According to BLYP, a (001) slab of LaIrGe₂ (about 9 Å thick, with Cu for the outermost Ir) has a density of states within about 0.2 eV of the Fermi level of 0.529 states/eV per atom.

According to r2SCAN meta-GGA, a (112̄0) slab of Sc₄RhInGa₂ (R3̄m) (11.8 Å film) has a density of states within about 0.2 eV of the Fermi level of 0.544 states/eV per atom.

According to OFR2, CaY₂Cu (P4/mmm) has a density of states within about 0.2 eV of the Fermi level of 1.050 states/eV per atom and a mean Fermi velocity of 2.629 10⁵ m/s.

According to SOGGA, a (112̄0) slab of La₂RhAs₂ (P6₃/mmc) (8.5 Å film) has a density of states within about 0.2 eV of the Fermi level of 0.722 states/eV per atom.

According to r2SCAN meta-GGA, a (0 0 1) slab of In₂Te (C2/m) (12.4 Å film) has a density of states within about 0.2 eV of the Fermi level of 0.210 states/eV per atom.

At the r2SCAN meta-GGA level, a (112̄0) slab of Co₃Ni (R3̄m) (6.1 Å film) shows a density of states within about 0.2 eV of the Fermi level of 0.819 states/eV per atom, a spin polarisation near the Fermi level of -71.07 % and a largest spin moment on one atom of 2.094 μB.

According to r2SCAN meta-GGA, the (101) surface of Zr5Ag (P4/mmm) (12.2 Å film) has a density of states within about 0.2 eV of the Fermi level of 1.057 states/eV per atom.

According to r2SCAN meta-GGA, a (0001) film of Pt2Cu (about 13 Å thick) has a density of states within about 0.2 eV of the Fermi level of 0.892 states/eV per atom.

At the HSE06 hybrid DFT level, the (110) surface of LaYPdCu (F-43m) (10.0 Å film) (remark: doubtful) shows a density of states within about 0.2 eV of the Fermi level of 0.584 states/eV per atom.

According to r2SCAN meta-GGA, the (110) surface of Sc5MnCu4 (P4/mmm) (9.0 Å film) has a density of states within about 0.2 eV of the Fermi level of 0.904 states/eV per atom, a spin polarisation near the Fermi level of -8.43 % and a largest spin moment on one atom of 3.884 μB.

According to GGA-PBEsol, a (101̄1) slab of RhPt (about 9 Å thick ({533} on the underlying cubic axes), with Co for the outermost Pt) has a density of states within about 0.2 eV of the Fermi level of 1.680 states/eV per atom, a spin polarisation near the Fermi level of -0.84 % and a largest spin moment on one atom of 2.006 μB.

According to GGA-PBEsol, a (110) slab of Ca₅Zn₄Ge (about 10 Å thick (on the ordered crystal's own axes), with Li for the outermost Ca) has a density of states within about 0.2 eV of the Fermi level of 0.489 states/eV per atom.

According to r2SCAN meta-GGA, the (010) surface of La3Pd3Ge (Imm2) (4.3 Å film) has a density of states within about 0.2 eV of the Fermi level of 0.799 states/eV per atom.

According to GGA-PBEsol, a (112̄0) slab of Hf₃TiAs₄ (P3m1) (7.4 Å film) has a density of states within about 0.2 eV of the Fermi level of 0.628 states/eV per atom.

According to GGA-PBEsol, the (11-20) surface of CaRhSb2 (R3m) (6.4 Å film) has a density of states within about 0.2 eV of the Fermi level of 0.530 states/eV per atom.

According to r2SCAN+SOC, Ti2Ta (P6/mmm) has a density of states within about 0.2 eV of the Fermi level of 1.236 states/eV per atom and a mean Fermi velocity of 2.822 10⁵ m/s.